Simulation summary

3R-MoS₂, As dopant on a S site, site 3a, first shell 3 × Mo at 2.40 Å on average, μi = μi(elemental) | r2SCAN+rVV10 with HSE06 band edges (remark: not checked against measurements) | defect formation energy E^f for a mid-gap Fermi level 1.37 eV | q minimizing the formation energy E_f(q) at EF = Eg/2 above the VBM -1 e
InGaZnO₄ (amorphous, low density, 4.75 g/cm³), O atom (bonded to 1 In, 1 Ga and 1 Zn; 3.46 Å from the defect) at interstitial H (charge -1; as H on metal; nearest metals Ga at 1.5 Å, Ga at 3.2 Å and In at 4.0 Å) | r²SCAN (remark: such values missed their lab check; a learned potential made the glass; usually not the lowest form at this charge) | ¹⁷O C_Q 3.12 MHz | EFG asymmetry parameter η 0.80
monoclinic HfO₂, Zr dopant on a Hf site paired with the O vacancy, O site with 3 Hf ligands, mean bond length 2.08 Å, net spin moment 0 μB when the charge is +2 and 1 μB when it is +1 | r²SCAN (remark: the host also self-traps holes; such energies were too low in their lab check) | Eem^vert (h⁺ capture, initial q = +1) 1.63 eV | vertical valence-band-to-defect transition energy, initial charge +2 3.90 eV
LiRhIn₂ [Fm-3m, cubic], Fuchs–Sondheimer p = 0, no grain-boundary scattering, averaged over orientations | r2SCAN + SOC + a Boltzmann size-effect model (remark: not checked against measurements; its bulk resistivity comes from a calculation that missed its lab check) | thin-film resistivity at 295 K and 5 nm thickness 17.9 micro-ohm cm | thin-film resistivity at 295 K and 10 nm thickness 13.5 micro-ohm cm | thin-film resistivity at 295 K and 20 nm thickness 11.2 micro-ohm cm | thin-film resistivity at 295 K and 50 nm thickness 9.76 micro-ohm cm
native cobalt oxide, modelled as wurtzite CoO(0001) with 5.7 bridging OH/nm², inhibitor layer of butanethiol (bound by BuSH + OH* → C4H9S* + H2O), A = 1.40 nm², θ = 0.7 molecules nm⁻² | r2SCAN+rVV10 | covered area fraction (van der Waals spheres) 0.24 | largest gap diameter 7.8 angstrom | average elevation of the molecules' outermost atoms above the surface 3.6 angstrom
monoclinic Ga₂O₃, C dopant on an O site paired with the O vacancy, charge +2, on the O site with 4 Ga at 1.87 to 2.08 Å and the O site with 3 Ga at 1.84 to 1.94 Å, atom: O with 1 C at 1.57 Å and 2 Ga at 1.94 to 1.96 Å, 1.6 Å from the defect | r2SCAN ΔSCF (remark: such values missed their lab check) | O 1s binding energy shift with respect to the corresponding site in the pristine bulk 2.37 eV | O 1s core-level shift with respect to the site-averaged pristine bulk value 2.49 eV | initial-state contribution to the O 1s core-level shift relative to the same site in the perfect crystal 2.77 eV | final-state contribution to the O 1s core-level shift relative to the same site in the perfect crystal -0.40 eV
(2×1)-reconstructed Ge(100) surface with each dimer atom capped by a single H, band of the antisymmetric Hf-Cl stretch of Cl bonded to Hf (2 modes per cell) at the reacting site after the step Ge-H* + HfCl4 → Ge-HfCl3* + HCl, cell area 1.3 nm² | GGA-PBEsol (remark: the product may have lower forms) | ω_harm (intensity-weighted mean) 392 cm⁻¹
(10-10) LaCl₃ surface, reaction La(TMEDA)* + 3 Cl* → La vacancy + LaCl3(TMEDA)(g) (TMEDA = tetramethylethylenediamine) at a top La atom (originally bonded to 8 Cl), 1.96 nm² surface cell | RPBE//r2SCAN+rVV10 (remark: not checked against measurements; a state may be metastable) | energy required for desorption of the etch product 0.52 eV
pristine Cu₂O(111), ordered monolayer of the sulfonic acid C18H38O3S (R-SO3H → RSO3* + H*, R = octadecyl, H* on a surface anion), surface density 4.84 molecules per nm², 3 in each cell | BEEF-vdW on rev-vdW-DF2 geometries (remark: this kind of calculation missed its lab check; such changes were mostly too negative; a non-stoichiometric surface may be more stable; not every molecule is bonded to the surface; protons moved, so the layer isn't quite the equation's product; includes a rearrangement of the surface) | surface-dipole contribution to the work function change on coating (vacuum-level step, no band bending) -1.29 eV
bixbyite In₂O₃ [Ia-3, cubic], C dopant on an O site paired with a Zn dopant on an In site, charge +3, C1 symmetry, atom: the defect's C, with 2 O and 1 Zn as neighbours | r²SCAN | highest local vibrational mode (LVM) frequency with only this atom allowed to move 1121 cm⁻¹ | second-highest vibrational wavenumber from the single-atom partial Hessian (all other atoms frozen) 1060 cm⁻¹ | ν̃_E (softest axis, all other atoms fixed) 356 cm⁻¹
the gas-phase dissociation InMe2(vinyl) → InMe(vinyl) + CH3 | B2GP-PLYP-D3(BJ)//ωB97X-D3(BJ) (remark: not checked against measurements) | dissociation energy at 0 K 2.65 eV
non-crystalline In–Ga–Zn oxide with [In]:[Ga]:[Zn] = 2:1:1, O atom (bonded to 2 In and 1 Ga at 1.81 to 2.09 Å), quenched structure 5, no defects | r2SCAN with semicore states (remark: such values missed their lab check; a learned potential made the glass) | ¹⁷O C_Q 4.37 MHz
a single F adatom on graphene | rev-vdW-DF2 (remark: not checked against measurements) | ΔE_ads from the free atom (negative = exothermic) -1.900 eV
Mo_5 cluster on a 1T-PtSe₂ monolayer | r2SCAN+rVV10 (remark: this method missed its lab check; reactions weren't searched for, so a lower one may exist) | energy of the surface-bond-breaking configuration relative to the lowest-energy intact configuration -8.34 eV
Si₂H₆* → SiH₃SiH₂* + H* on Si-terminated C54-TiSi₂(111) with preadsorbed CH₃CH(CH₃)O at 4.4 nm⁻², surface cell area 1.36 nm² | rev-vdW-DF2 (remark: this method missed its lab check on clean surfaces' barriers; the surface itself rearranges; the layer rearranges into a lower form than its reference; an adsorbed state may be short-lived; the layer has a lower arrangement that the search missed; counts from the reactant's rearranged layer; the top may be too high, as its layer is in a higher form than the reactant's; the search may have missed a lower arrangement of the layer; the barrier may be far too high, as the top wasn't joined to the reactant; no saddle, as the path falls straight to the products; further bonds break past the saddle) | activation energy along the proposed path, from the adsorbed reactant 0.96 eV
aqueous oxidation of the Si-C bond of SiF3-CH3 (a cluster model of a low-k organosilicate) by H2O2 with F⁻, 3 extra explicit H2O, preassociated etchant at 1 mol/L, multistep oxidation | B3LYP-D4/C-PCM (remark: this method missed its lab check) | free energy difference at 25 °C between the two points that fix the ωB97M-V barrier (upper minus lower) 119.1 kJ mol⁻¹